Calculated properties

N2O* → N2* + O* on Ru(0001) precovered with 5.9 Cl/nm², lateral cell area: 1.02 nm² | RPBE//rev-vdW-DF2 (remark: the saddle is mainly another motion than the bond's breaking) | barrier height from the adsorbed reactant to the transition state 1.06 eV | activation energy of the reverse reaction from the separately adsorbed products 3.64 eV | apparent activation barrier, referenced to the gas-phase reactant 0.90 eV | transition-state destabilization relative to the clean surface, both energies referenced to the gas (positive = less stable) 1.02 eV
alpha-quartz SiO2 (space group P3221), Al on Si's site next to F on O's site, in its lowest form at each charge | HSEsol (remark: the pair may not be bound; not checked against measurements) | lowest of the three principal elastic dipole components, charge -2, Fermi level pinned to the VBM (positive = lattice dilation) -2.9 eV | intermediate principal value of the elastic dipole tensor (positive = expansive) for charge state -2, Fermi level at the VBM 3.0 eV | P1 in the -2 charge state for EF = Ev (elastic dipole principal values ordered P1 ≥ P2 ≥ P3, positive for dilatation of the crystal) 6.2 eV
AbBcA BaCcB-stacked bilayer In2S3 (α-In2Se3 structure) with the tetrahedral sides facing outward, +4% in-plane biaxial strain, sites labeled bottom to top, uppercase for anions and lowercase for cations | HSE06 on r²SCAN+rVV10 geometries (remark: not checked against measurements) | E_VBM relative to the top-surface vacuum level, at k = Γ + 0.44(K − Γ) -5.919 eV | layer 1 character of the valence-band maximum (bottom layer = 1) 48 % | layer 2 character of the valence-band maximum (bottom layer = 1) 52 % | zone-center conduction-band minimum (CBM) measured from the upper-surface vacuum level -4.541 eV | projected weight of the lowest-energy conduction band state on layer 1 from the bottom 60 % | projected weight of the lowest-energy conduction band state on layer 2 from the bottom 40 %
gaseous PdCl2(cod)⁻, doublet, rearranged, anion of: dichloro(1,5-cyclooctadiene)palladium | ωB97X-D3(BJ) | energy of zero-point vibrations 5.031 eV
substitutional Ti on the W site in amorphous W64B20N16, site average | r2SCAN meta-GGA (remark: not checked against measurements; a learned potential made the glass; some hops end in hardly any well; sites were chosen for an easy hop of the host's atom) | vacancy-mediated migration barrier into an adjacent W vacancy 0.45 eV | relative activation energy for vacancy hopping vs W (barrier difference less binding) -0.77 eV
unsupported 8-cation-layer HfO2 (100) slab cleaved from the tetragonal P42/nmc phase, hkl in the 3.6 × 3.6 × 5.2 Å cell setting, 2×1 surface supercell, pristine surfaces | r²SCAN on r²SCAN+rVV10 geometries (remark: not checked against measurements; it may have no barrier to the lower form; only metastable) | surface formation energy (mean of both faces) 1.80 J/m^2 | energy above the bulk monoclinic (P21/c) polymorph 663.4 meV per cation | absolute difference in E_vac between the top and bottom surfaces 1.61 eV
reaction of adsorbed Hf(NH3)I2 to give adsorbed Hf(NH2)(HI)I on a slab of HfN(100) terminated by Hf/N | RPBE//rev-vdW-DF2 (remark: only an estimate, as no saddle converged) | barrier height from the adsorbed reactant to the transition state 1.51 eV
W diffusion along the Σ7 (321)[-111] symmetric tilt grain boundary in fcc Ir | RPBE (remark: the same calculation in r2SCAN missed its lab check) | solute segregation energy from the preferred site in bulk iridium (negative for binding) -0.01 eV
adsorbed HCOO on Rh(211) (cyclopentadienyl precoverage 1.7 nm⁻²), lateral cell area: 1.78 nm² | rev-vdW-DF2 (remark: this method missed its lab check on clean surfaces; the search may have missed a lower arrangement of the layer; the clean surface's cell may differ in width) | change in adsorption energy relative to the clean surface (positive = weaker binding) -0.06 eV
TiF3-NH2 cluster (model of an oxidised titanium nitride surface) at the second transition state of aqueous Ti-N cleavage by HCl, 3 further explicit waters, etchant at 1 mol/L, its parts already together, a path on which the metal first binds the new group; at this point: Ti-N breaks | ωB97M-V/SMD//B3LYP-D4 | Wiberg index of the scissile Ti–N bond to the leaving group 0.07 | IAO charge on the central Ti atom 1.52 e | leaving N atom charge (IAO) -0.85 e
clean Mo(110) surface, band of the rock of CH3 bonded to Al and Mo (the higher in wavenumber of 2 such; one mode per cell) at the reacting site after the step AlHMe2 → AlMe2* + H*, A_cell = 1.1 nm² | r²SCAN+rVV10 (remark: not checked against measurements; the product may have lower forms) | IR intensity per cell with the field normal to the surface 0.5 km/mol
amorphous GaZnO_x (Ga/Zn = 1/5), Zn atom (bonded to 4 O; 3.42 Å from the defect) at an O vacancy with one H 2.3 Å away (charge -1; as H on metal; the missing O was bonded to 2 Ga and 1 Zn; the metals nearest to the vacant site are Ga at 1.6 Å, Ga at 1.8 Å, Zn at 2.5 Å, Zn at 2.9 Å and Zn at 3.3 Å) | HSE06 on r²SCAN geometries (remark: such values missed their lab check; a learned potential made the glass; metals trap two of the electrons, and in HSE06 such forms are almost never as stable as charge +1) | QCC C_Q for Zn-67 26.6 MHz
hexagonal La2O3 (space group P-3m1, trigonal), C dopant on an O site, charge 0, spin 1, on the O site with 6 La at a mean 2.73 Å, about C2h symmetry, nucleus: O with 4 La at 2.34 to 2.44 Å, 5.08 Å from the atom with the most spin, mean of 2 alike | HSE06 hybrid DFT | isotropic ¹⁷O HFCC -1.30 MHz | ¹⁷O dipolar hyperfine coupling T (A∥ = a_iso + 2T) -0.53 MHz | ¹⁷O NQCC -0.51 MHz | electric field gradient asymmetry parameter 0.10 | local spin population from Voronoi analysis 0.005 electrons | l = 1 component of the spin population in the atom's PAW sphere 0.005 electrons
amorphous oxide with a metal composition of In:Ga:Zn = 3:1:1, O atom (neighbours In at 2.05 Å (which has 6 O), In at 2.05 Å (6 O), In at 2.11 Å (6 O)), melt-quench model no. 7, without defects, 1 eV smearing, energy calibration from the experimental ZnO peak position | LAK with a full core hole on r²SCAN geometries (remark: such values missed their lab check; a learned potential made the glass) | O K-edge XANES onset energy at σ = 0.25 Mb 531.27 eV | normalized first moment of the O K-edge XAS spectrum over 528–548 eV 538.39 eV | O K-edge XAS peak position (1st of 2 peaks) 532.8 eV | absorption peak position E_peak at the O K edge (peak 2 of 2) 538.2 eV
CoCl2(10-14) carrying one additional CoCl2 formula unit, ligand transfer Cl* + HCOOH → HCOO* + HCl, which hands HCOO to the added Co atom (originally bonded to 4 Cl), A = 1.49 nm² per surface cell | r²SCAN+rVV10 | O-Co distance of the newly formed bond in the product 2.16 angstrom
sinoite (Si2N2O), O-on-N antisite defect paired with a B dopant on a Si site, charge +1, spin 1/2, about C1 symmetry, nucleus: O with 2 Si at 1.61 to 1.66 Å, 2.73 Å from the atom with the most spin | PBEsol on HSE06 geometries | isotropic ¹⁷O HFCC -4.47 MHz | ¹⁷O dipolar hyperfine coupling T (A∥ = a_iso + 2T) -4.50 MHz | ¹⁷O NQCC -4.94 MHz | local spin population from Voronoi analysis 0.025 electrons
the aqueous cleavage of the Si-O bond of Si(OH)3-OSiH3 (a cluster model of SiO2) by H3PO4, no further explicit waters, etchant at 1 mol/L, associative path | r²SCAN-D4/SMD//B3LYP-D4 (remark: this method missed its lab check; in ωB97M-V/SMD it lies below a neighboring minimum, so is no barrier from that side) | Gibbs free energy of TS2 (Si–O bond cleavage) relative to the separated reactants at 25 °C 58.3 kJ mol⁻¹
hydroxyl-terminated α-Al2O3(0001) at a bridging OH coverage of 15.3 nm⁻², C atom (in C12H29N3Ta; bonded to 3 H and C; one of 7 alike) of the adsorbed product of the step O-H* + Ta(NtBu)(NEt2)3 → O-Ta(NtBu)(NEt2)2* + HNEt2, surface coverage 0.73 nm⁻² | r²SCAN+rVV10 (remark: the product may have lower forms) | C–H bond length 1.09 angstrom | d(C–C) 1.52 angstrom | vertical offset Δz from the highest non-H atom of the pre-adsorption surface 4.4 angstrom
SiHI2 adsorbed on Sc/Si-terminated ScSi(010) (axes c < a < b) | RPBE//rev-vdW-DF2 (remark: the same calculation in rev-vdW-DF2 missed its lab check; some starts fell apart, so it may be short-lived) | ΔEf (vs. HI(g), SiH4(g), H2(g)) -2.80 eV
Si40C44H60 model of a-SiC:H at 42 at% H, reaction Si-CH3 + CH3OH → Si-OCH3 + CH4 of one molecule with one Si-CH3 bond, one 1.89 Å Si–C bond selected for low product energy, attacked Si with 4 C neighbours, leaving C with 3 H and 1 Si neighbours at 104°, 109° and 122° to the bond | PBE0-D3(BJ) on r²SCAN+rVV10 geometries (remark: the same calculation in r2SCAN+rVV10 missed its lab check on reaction energies; the glass is a bond-switching model) | reaction energy (relative to the gas-phase molecule and pristine glass, by-product in the gas phase, negative if exothermic) -1.35 eV
w-AlN, Fe dopant on an Al site, charge +1, spin 2, about C3v symmetry, nucleus: Al with 4 N at 1.89 Å, 5.01 Å from the atom with the most spin | r²SCAN on HSE06 geometries | ²⁷Al CQ 0.46 MHz | local spin population from Voronoi analysis 0.001 electrons
formation of CoCl* and Cl* from CoCl2* on the Co/Si-terminated CoSi(100) slab with H preadsorbed at an areal density of 15.4 nm⁻², lateral cell area: 1.17 nm² | rev-vdW-DF2 (remark: this method puts whole depositions too far uphill; the program warned about an electronic state) | reaction energy at infinite separation of the adsorbed species 0.22 eV
an N vacancy near the interface of pseudomorphic Al0.5Ga0.5N on GaN(0001), 0.9 Å into the GaN from interface 2, the N face, (000-1), of GaN against Al0.5Ga0.5N, at a site bonded to 1 Al + 3 Ga | HISS (remark: one site in one model; the same calculation in HSE06 missed its lab check) | defect transition level (+3/+1) above EV of GaN 0.95 eV | defect transition level (+1/0) above EV of GaN 3.68 eV | defect transition level (0/-1) above EV of GaN 3.85 eV
HfO2:Sr (Pca2₁, 3.12% cation-site substitution, 1.56% of O sites vacant for charge balance), in-plane lattice fixed to the polar phase's (001) plane at +2% biaxial strain, most stable orientation of this phase, one Hf31SrO63 special quasirandom structure | DFT-LDA (remark: not checked against measurements) | energy above the polar Pca2_1 film -15.0 meV per formula unit